Computed values

Compound, Space group, Case, Method, Remark, Result, lab value
rhombohedral YBr3, "R-3, rhombohedral", "2D sheet, 3 layers", rVV10, doubtful: the result may have an error that comes from the set-up or the analysis, electron effective mass 1.07 m_e, -
Sn2BiSbSe6, R3, -, PBEsol+D3(BJ), "doubtful: the k-points may have missed a band edge, or a crossing of bands", electron effective mass 0.19 m_e, -
Heusler NbRu2Al, -, "Ca atom occupying a Nb lattice site (Ca_{Nb}), 1 in 8", PBEsol, -, substitution energy 2.88 eV, -
Zr3TiSeTe7, P3m1, "I substituting for Te (site 6 of 7), 1 in 21", rVV10, -, substitution energy -0.60 eV, -
monoclinic RuRh2Pt6, "C2/m, monoclinic", "(001)-oriented surface, 7.8 Å film", PBEsol+DMFT, -, largest lasting moment of a d shell in the paramagnet 0.501 μB; largest instantaneous moment of a d shell 1.677 μB; mass enhancement of the quasiparticles 1.236, -
PtAu3, -, "slab model of the (11-20) surface, about 7 Å thick ({110} on the underlying cubic axes)", HSE06, doubtful, density of states within about 0.2 eV of the Fermi level 0.328 states/eV per atom, -
ZrSiO4, I41/amd, "V substituting for Zr, 1 in 8", TM, -, calculated widest gap near the Fermi level 1.277 eV; calculated gap between filled and empty levels 1.277 eV, "undoped ZrSiO4 (body-centred tetragonal, I41/amd): band gap 6.5 eV (approximate experimental value)"
monoclinic Sn3SiGe4, "Cm, monoclinic", "neutral Sn monovacancy (V_{Sn}) (site 1 of 6), 48-atom cell", HSE06, doubtful: a label or description may not fit the structure that was computed, density of states within about 0.4 eV of the Fermi level 0.111 states/eV per atom, -